First-principles data

HISS run on Zr3Ti2Zn in P4/mmm finished: lowest q = 0 optical phonon frequency ν_opt (minus sign if imaginary) = 100.2 cm^-1
PBEsol run on Ba2ZnCuP2 in P-6m2 finished: mean atomic volume = 23.1 Å³ per atom
r2SCAN run on Cd4HgS4Te in Imm2, under biaxial strain of +2% in the (001) plane, other dimensions fixed finished: E_strain = 7.785 meV/atom, mean in-plane stress (negative in compression) = 2.180 GPa
HSE06 run on Cu5ZnSe in P4/mmm finished: average DOS within approximately ±0.2 eV of the Fermi level = 0.244 states/eV per atom
PBEsol run on Pt4Pd3Al in I4/mmm finished: bulk modulus K = 239 GPa
MACE-MPA-0 (machine-learned potential) run on TaCu2Al3 in P4mm finished: mean atomic volume = 14.6 Å³ per atom
PET-MAD-S 1.6+D3(BJ) (machine-learned potential) run on CaMgBiI in R-3m finished: enthalpy of formation = -1.22 eV/atom
r2SCAN run on Ba2TlInBr5Cl in P1 (remark: doubtful) finished: electron effective mass m* = 1.28 m₀
PBEsol run on CuIn in P-1, using the AuIn cell parameters finished: electron-phonon coupling strength λ = 0.806, electronic MFP λe (T = 300 K) = 6.515 nm
PBEsol run on ScAgSSe in Cm, -2% biaxial strain in the (010) plane finished: lowest q = 0 optical phonon frequency ν_opt (minus sign if imaginary) = 61.23 cm^-1
PBEsol run on SnCd4Se2Te3 in R3m finished: lowest q = 0 optical phonon frequency ν_opt (minus sign if imaginary) = 35.44 cm^-1
MACE-MPA-0 (machine-learned potential) run on Ag2HgGeSe4 in I-4 finished: bulk modulus K = 41 GPa
DD-r²SCANH+SOC run on RbHgAlF6 in P312 finished: calculated minimum direct energy gap = 8.826 eV
r2SCAN run on CaCu2GaAl in I-4m2 finished: mass density = 4.998 g/cm3, mean distance to the closest neighbouring atom = 2.599 Å, lattice constant a = 4.079 Å, cell parameter along the c axis = 10.54 Å, average Cu-site bond length (5 nearest neighbors) = 2.473 Å
r2SCAN run on Ag4SiGeSe6 in Cm, using the Ag4SiGeS6 cell parameters finished: lowest q = 0 optical phonon frequency ν_opt (minus sign if imaginary) = -28.50 cm^-1
LDA run on In2AlGaP3As in Cm finished: highest Γ-point phonon frequency of the simulation cell = 404.5 cm^-1, mixing enthalpy with respect to Cmm2 In2Ga2P3As and Cmm2 In2Al2P3As = 0.966 meV/atom
r2SCAN run on theta-Al2O3 finished: static εr = 8.3 [experiment: Al2O3 (corundum, R-3c): static permittivity = 9.8 (substrate ceramic)]
PBEsol run on HgCd4SeTe4 in R3m, under biaxial strain of +1.5% in the (0001) plane (remark: doubtful: the gap is so narrow that the bands may be crossed or inverted) finished: calculated minimum direct energy gap = 0.060 eV
HSE06 run on Ca2RuGa3 in R-3m finished: average DOS within approximately ±0.4 eV of the Fermi level = 0.446 states/eV per atom
r2SCAN run on Rb2CP2 in C2/m finished: average P-site bond length (first coordination sphere) = 1.647 Å
HISS+SOC run on Ga5Al2SbAs6 in R3m, uniaxial [11-20] strain of +3% finished: calculated band gap = 0.62 eV
r2SCAN run on MnCo2Sn in Fm-3m, +3% [110] uniaxial strain, lateral dimensions fixed finished: average DOS within approximately ±0.2 eV of the Fermi level = 0.522 states/eV per atom, ⟨vF⟩ = 4.289 10⁵ m/s, spin polarisation in the vicinity of the Fermi level = -1.41 %, maximum local spin moment = 3.520 μ_B, E_strain = 10.72 meV/atom, longitudinal stress in uniaxial tension (+) or compression (−) = 8.390 GPa [experiment: unstrained MnCo2Sn (L2_1, Fm-3m): ordered moment = 3.6 μB (for Mn)]
PET-OMat-S (machine-learned potential) run on AgSbS in Pmn21 finished: mean atomic volume = 23.7 Å³ per atom
r²SCAN+rVV10 run on PtCoCuAl2 in Cm finished: mean atomic volume = 14.1 Å³ per atom